First-principles data

Compound  Space group  Case  Theory  Remark  Harmonic mean of the directional hole effective masses [m_0]
CrGaI2S2  Pmm2  -  LDA  doubtful: the gap is so narrow that the bands may be inverted  1.317
Sc2BiAlO6  R3  on the lattice of Sc2InAlO6  LDA  -  1.589
GaAl3O6  Pm  -  mBJ  doubtful  2.872
Co2O8WZr  Amm2  -  PBE  not the ground state; doubtful: the gap is so narrow that the bands may be inverted  4.766